When Mn₃Se₂S in Cc, #9 is calculated with r2SCAN+rVV10, the ΔHf is -0.97 eV per atom.

We ran r2SCANh on CaVO₂ in R3̄m, #166 and found that its net magnetic moment μ is 0.00 μ_B/atom.

When UIr₂ in P6₃/mmc, #194 is calculated with DFT (r2SCAN), the ΔHf is -0.62 eV per atom.

When GaAlN₂ in Pmc2₁, #26 is calculated with r2SCANh, the mean atomic volume is 10.8 Å³/atom.

We ran r2SCAN+U on CuAl₂O₄ in I4₁/amd, #141 and found that its site magnetic moment (max.) is 0.75 μ_B, its Js is 0.00 T and its ferromagnetic stabilization energy relative to the lowest competing magnetic order is -3.9 meV per magnetic atom.

We ran DFT (r2SCAN) on the YCo(001) surface in I4₁/amd, #141 and found that its WF is 2.96 eV.

When NiGaCrO4 in Imma is calculated with r2SCAN+U, the mean atomic volume is 10.1 Å³/atom.

When Lu₃Be₂Si₃ in Cmcm, #63 is calculated with DFT (PBEsol), the mean atomic volume is 16.8 Å³/atom.